Computed values

We ran rev-vdW-DF2 on Al(N(CH3)2)Cp adsorbed on Al-terminated γ-TiAl(110) (remark: this method missed its lab check) and found that its energy of formation from Al(s), CH<sub>4</sub>(g), NH<sub>3</sub>(g) and H<sub>2</sub>(g) is 5.33 eV.
When TiCl adsorbed on Si/Ti-terminated C54-TiSi2(131) (axes a < b < c) is calculated with optB88-vdW//rev-vdW-DF2 (remark: the same calculation in rev-vdW-DF2 missed its lab check), the formation energy with Ti(s), HCl(g) and H<sub>2</sub>(g) as reference states is -2.45 eV.
When CCHC(O)CHC on Ru(0001) is calculated with RPBE//rev-vdW-DF2 (remark: the same calculation in rev-vdW-DF2 missed its lab check), the formation energy taking CH<sub>4</sub>(g), H<sub>2</sub>O(g) and H<sub>2</sub>(g) as reference states is 6.89 eV.
We ran RPBE//rev-vdW-DF2 on SiH2N(C(CH3)(NCH3))(CH3) adsorbed on Si-terminated MnP-type RhSi(011) (axes b < a < c) (remark: the same calculation in rev-vdW-DF2 missed its lab check) and found that its ΔE<sub>f</sub> [CH<sub>4</sub>(g)/NH<sub>3</sub>(g)/SiH<sub>4</sub>(g)/H<sub>2</sub>(g) reference] is 3.85 eV.
We ran HSE06 (relaxed in HSE06) on O-site N in amorphous In-Ga mixed oxide ([In]:[Ga] = 1:1) (O site, pre-defect bonds 1.88/1.90 Å to Ga and 2.18 Å to In, E<sub>F</sub> = E<sub>C</sub>, vs. ½N<sub>2</sub> and ½O<sub>2</sub>) (remark: a learned potential made the glass; not checked against measurements, and a related check on crystals missed; one site in one model; may include the glass's own relaxation) and found that its E<sub>f</sub> (q = +1) is 4.89 eV, its E<sub>f</sub> (q = 0) is 4.59 eV and its E<sub>f</sub> (q = -1) is 3.46 eV.
When Al(N(CH3)2)2Cp adsorbed on Al-terminated θ-CuAl2(001) is calculated with RPBE//rev-vdW-DF2 (remark: the same calculation in rev-vdW-DF2 missed its lab check), the formation energy E<sub>f</sub> with respect to Al(N(CH<sub>3</sub>)<sub>2</sub>)2Cp(g) is -0.99 eV and the energy of formation from Al(s), CH<sub>4</sub>(g), NH<sub>3</sub>(g) and H<sub>2</sub>(g) is 9.97 eV.
When B2 adsorbate on PtSi(011) with Si termination, indexed with axes b < a < c is calculated with r2SCAN+rVV10//rev-vdW-DF2 (remark: the same calculation in rev-vdW-DF2 missed its lab check), the ΔE<sub>form</sub> (ref. BH<sub>3</sub>(g) and H<sub>2</sub>(g)) is 0.11 eV.
When O-site F in amorphous In-Ga mixed oxide ([In]:[Ga] = 1:5) (O site, pre-defect bonds 1.82/1.85 Å to Ga and 2.13 Å to In, E<sub>F</sub> = E<sub>C</sub>, vs. ½F<sub>2</sub> and ½O<sub>2</sub>) is calculated with r²SCAN (remark: a learned potential made the glass; not checked against measurements; one site in one model; includes a lasting rearrangement of the glass), the E<sub>f</sub> (q = -1) is 1.20 eV.
When SiOCH(CH<sub>2</sub>N(CH<sub>3</sub>)<sub>2</sub>)(CH<sub>3</sub>) on the Ni-terminated δ-Ni<sub>2</sub>Si(100) surface (b < a < c) is calculated with optB88-vdW//rev-vdW-DF2 (remark: the same calculation in rev-vdW-DF2 missed its lab check), the formation energy with gas-phase CH<sub>4</sub>, NH<sub>3</sub>, H<sub>2</sub>O, SiH<sub>4</sub> and H<sub>2</sub> molecules as reference is 1.73 eV.
When CHCHCC on the Co/Si-terminated (110) surface of CoSi<sub>2</sub> is calculated with optB88-vdW//rev-vdW-DF2 (remark: the same calculation in rev-vdW-DF2 missed its lab check), the ΔE<sub>form</sub> (ref. CH<sub>4</sub>(g) and H<sub>2</sub>(g)) is 5.47 eV.
We ran r2SCAN+rVV10//rev-vdW-DF2 on IrI on Ir(111) (remark: the same calculation in rev-vdW-DF2 missed its lab check) and found that its formation energy with Ir(s), HI(g) and H<sub>2</sub>(g) as reference states is -0.44 eV.
We ran HISS on an N vacancy near the interface of Al2O3 on GaN(0001) (4.1 Å into the GaN from interface 1, the Ga face, (0001), of GaN against Al2O3, at a site bonded to 4 Ga, Fermi level at the VBM of GaN, against N2 molecules) (remark: one site in one model; not checked against measurements) and found that its E<sub>f</sub> (q = +3) is -0.62 eV, its E<sub>f</sub> (q = +2) is 0.30 eV, its E<sub>f</sub> (q = +1) is 1.17 eV, its E<sub>f</sub> (q = 0) is 4.66 eV and its E<sub>f</sub> (q = -1) is 8.20 eV.
We ran RPBE//rev-vdW-DF2 on CH<sub>3</sub>NHCH<sub>2</sub> on Co(0001) (remark: the same calculation in rev-vdW-DF2 missed its lab check) and found that its formation energy taking CH<sub>4</sub>(g), NH<sub>3</sub>(g) and H<sub>2</sub>(g) as reference states is 2.68 eV.
We ran rev-vdW-DF2 on O adatom on Mo(110) already carrying 3.6 Br atoms/nm² (periodic surface cell of 1.12 square nanometres) (remark: this method missed its lab check on clean surfaces) and found that its ΔE<sub>form</sub> (ref. H<sub>2</sub>O(g) and H<sub>2</sub>(g)) is -1.75 eV and its adsorption energy penalty vs. the clean surface (positive = weaker binding) is 0.07 eV.
We ran RPBE//rev-vdW-DF2 on CHNH adsorbed on the Si-terminated TiSi(210) surface (b < c < a) (remark: the same calculation in rev-vdW-DF2 missed its lab check) and found that its formation energy taking CH<sub>4</sub>(g), NH<sub>3</sub>(g) and H<sub>2</sub>(g) as reference states is 1.94 eV.
We ran r2SCAN+rVV10//rev-vdW-DF2 on MoH adsorbed on the Mo/N-terminated (001) surface of β-Mo<sub>2</sub>N (remark: the same calculation in rev-vdW-DF2 missed its lab check) and found that its formation energy relative to Mo(s) and H<sub>2</sub>(g) is 1.46 eV.
We ran HSE06 on interstitial hydrogen in amorphous indium gallium zinc oxide (In:Ga:Zn = 1:3:6) (averaged over 6 sites with the hydroxyl O coordinated by 1 In and 2 Zn, E<sub>F</sub> at the CBM, referenced to ½H<sub>2</sub>) (remark: a learned potential made the glass; not checked against measurements) and found that its E<sub>f</sub> (q = +1) is -0.49 eV.
We ran DD-PBE0 on F on O's site in amorphous In-Zn oxide (In:Zn = 2:1) (at an O site originally bonded to In at 2.11 Å, In at 2.14 Å, In at 2.16 Å, Zn at 2.39 Å, Fermi level at the conduction band minimum, against ½F2 and ½O2) (remark: a learned potential made the glass; not checked against measurements; one site in one model; includes a lasting rearrangement of the glass) and found that its E<sub>f</sub> (q = -1) is -0.22 eV.
We ran DD-PBE0 on absorbed moisture (a single H2O, molecular or as two -OH groups) in amorphous indium-gallium-zinc oxide with a metal atom ratio of 4:1:1 (at a site beside a void where it rests at charge 0 as two hydroxyls, with O bonded to In at 2.25 Å, In at 2.28 Å, In at 2.46 Å, and O bonded to In at 2.30 Å, In at 2.36 Å, In at 2.43 Å, In at 2.55 Å, Fermi level at the conduction band minimum, against water vapour) (remark: a learned potential made the glass; not checked against measurements, and a related check on crystals missed; without dispersion; one site in one model) and found that its E<sub>f</sub> (q = 0) is -1.38 eV.
We ran rev-vdW-DF2 on TaN adsorbed on N-terminated ε-TaN(10-11) (remark: this method missed its lab check) and found that its formation energy with Ta(s), NH<sub>3</sub>(g) and H<sub>2</sub>(g) as reference states is -0.41 eV.
We ran rev-vdW-DF2 on atomic H adsorbed on Rh(211) precovered with 7.5 O per nm² (1.07 nm² cell) (remark: this method missed its lab check on clean surfaces) and found that its ΔE<sub>f</sub> (vs. H<sub>2</sub>(g)) is -0.33 eV and its adsorption energy penalty vs. the clean surface (positive = weaker binding) is 0.23 eV.
When SiHN(C(CH<sub>3</sub>)(NCH(CH<sub>3</sub>)<sub>2</sub>))(CH(CH<sub>3</sub>)<sub>2</sub>) adsorbed on the (111) surface of NiSi terminated by both Ni and Si is calculated with optB88-vdW//rev-vdW-DF2 (remark: the same calculation in rev-vdW-DF2 missed its lab check; the surface itself rearranges), the ΔE<sub>f</sub> [CH<sub>4</sub>(g)/NH<sub>3</sub>(g)/SiH<sub>4</sub>(g)/H<sub>2</sub>(g) reference] is 4.29 eV.
When a cyclo[CH<sub>2</sub>CH<sub>2</sub>CHCHCH] adsorbate on tetragonal MoSi<sub>2</sub>(112) with Si termination is calculated with rev-vdW-DF2 (remark: this method missed its lab check; the surface itself rearranges), the ΔE<sub>form</sub> (ref. CH<sub>4</sub>(g) and H<sub>2</sub>(g)) is 3.90 eV.
When F on O's site in amorphous In-Ga-Zn oxide (In:Ga:Zn = 1:1:2) (at an O site originally bonded to Ga at 1.84 Å, Ga at 1.88 Å, Zn at 1.97 Å, Fermi level at the conduction band minimum, against ½F2 and ½O2) is calculated with HISS (remark: a learned potential made the glass; not checked against measurements; one site in one model), the E<sub>f</sub> (q = -1) is 0.99 eV.
We ran r²SCAN on a neutral tantalum-site vacancy in tantalum disilicide (P6<sub>2</sub>22, no. 180) (chemical potentials bounded by the elemental phases or spontaneous vacancy formation, competing compounds not considered) (remark: not checked against measurements) and found that its energy of formation at Ta-rich chemical potentials is 3.39 eV and its energy of formation at Si-rich chemical potentials is 2.01 eV.
We ran HSE06 on an interstitial O<sub>2</sub> molecule in amorphous In-Ga-Zn oxide (In:Ga:Zn = 2:1:2) (located by a void, where at net charge 0 it sits as triplet molecular O<sub>2</sub>, one end forming a 2.57 Å In–O bond and the other O free of metal bonds, electron chemical potential at the CBM, referred to gaseous O<sub>2</sub>) (remark: a learned potential made the glass; not checked against measurements, and a related check on crystals missed; without dispersion; one site in one model) and found that its E<sub>f</sub> (q = 0) is 1.00 eV, its E<sub>f</sub> (q = -1) is 0.19 eV and its E<sub>f</sub> (q = -2) is -0.12 eV.
When a silicon vacancy close to the Si(001)/Si<sub>3</sub>N<sub>4</sub> interface (2.5 Å past interface 2 into silicon, position bonded to 4 Si, electron chemical potential at the Si VBM, atomic chemical potential from Si) is calculated with r²SCAN (remark: one site in one model; includes a wider rearrangement of the stack; not checked against measurements), the E<sub>f</sub> (q = 0) is 1.24 eV.
We ran r²SCAN on near-interface oxygen vacancy in a-Al<sub>2</sub>O<sub>3</sub>/a-InGa<sub>3</sub>Zn<sub>2</sub>O<sub>8</sub> (4.0 Å deep in a-Al<sub>2</sub>O<sub>3</sub> from interface 2, bonded to 3 Al, for E<sub>F</sub> at the valence band edge of a-InGa<sub>3</sub>Zn<sub>2</sub>O<sub>8</sub> and O<sub>2</sub> molecules as the reservoir) (remark: one site in one model; the defect moves or rebonds away from this site; a lower structure may be missing; not checked against measurements) and found that its E<sub>f</sub> (q = +2) is -0.38 eV.
We ran DD-PBE0 on interstitial F in non-crystalline InGaZnO<sub>4</sub> (fluoride site at q = -1, bond lengths F–Zn 1.96 and 2.38 Å, F–In 2.11 Å, E<sub>F</sub> at the CBM, referenced to ½F<sub>2</sub>) (remark: a learned potential made the glass; not checked against measurements; one site in one model) and found that its E<sub>f</sub> (q = -1) is -3.42 eV.
When the Al[CH<sub>3</sub>CH(CH<sub>2</sub>)CH<sub>3</sub>]3F adsorbate on the Al-terminated Al<sub>3</sub>Ta(110) slab is calculated with optB88-vdW//rev-vdW-DF2 (remark: the same calculation in rev-vdW-DF2 missed its lab check), the energy of formation from Al(s), CH<sub>4</sub>(g), HF(g) and H<sub>2</sub>(g) is 3.77 eV.
When interstitial O in amorphous Ga-Zn oxide (Ga:Zn = 1:1) (at a site where it rests at charge 0 as a peroxide ion, with O bonded to Ga at 1.88 Å, Zn at 1.99 Å, and O bonded to Zn at 1.98 Å, Zn at 1.98 Å, Fermi level at the conduction band minimum, against ½O2) is calculated with HISS (remark: a learned potential made the glass; not checked against measurements, and a related check on crystals missed; a single hole may be bound too weakly; one site in one model), the E<sub>f</sub> (q = -1) is -0.13 eV.
We ran r2SCAN+rVV10//rev-vdW-DF2 on CH<sub>3</sub>C(N)N on Cu(111) (remark: the same calculation in rev-vdW-DF2 missed its lab check) and found that its formation energy taking CH<sub>4</sub>(g), NH<sub>3</sub>(g) and H<sub>2</sub>(g) as reference states is 4.23 eV.